Computed values

- LaPtGa (P-6m2): r²SCAN reflectivity (450 nm) 46 %, reflectivity (550 nm) 47 %, reflectivity (633 nm) 61 %, reflectivity (650 nm) 61 %
- Rh₄Cu₅ (I4/mmm): r²SCAN reflectivity (450 nm) 64 %, reflectivity (550 nm) 70 %, reflectivity (633 nm) 71 %, reflectivity (650 nm) 71 %
- Sc₅RuZn₄ (P4/mmm): r²SCAN reflectivity (450 nm) 47 %, reflectivity (550 nm) 45 %, reflectivity (633 nm) 49 %, reflectivity (650 nm) 49 %
- BiGaAsO₆ (P3̄1c): r²SCAN reflectivity (450 nm) 18 %, reflectivity (550 nm) 17 %, reflectivity (633 nm) 17 %, reflectivity (650 nm) 16 %